Simulation summary

Ni_{Hf} in monoclinic hafnium oxide (net spin 2 μB at charge -2 and 1 μB at charge -3) was studied in DD-r2SCAN (remark: the host also self-traps holes; such values missed their lab check), where its vertical emission energy if radiative (hole capture at charge -3) equals 4.58 eV.

Within DD-RSH-CAM, interstitial H in InAl7N8 in Cm (an ordered alloy) is found to have a distance from the H atom to its nearest neighbour, N (charge +1) of 1.01 Å and a distance from the H atom to its nearest neighbour, Al (charge -1) of 1.77 Å.